GAM run on trigonal H₆K₂NiPd(112̄0) [P3̄m1], d_slab = 8.4 Å finished: average DOS within approximately ±0.2 eV of the Fermi level = 0.055 states/eV per atom
HSE run on tetragonal CuEuGa₃(100) [I4mm], d_slab = 4.2 Å (remark: not the ground state; doubtful) finished: average DOS within approximately ±0.2 eV of the Fermi level = 0.551 states/eV per atom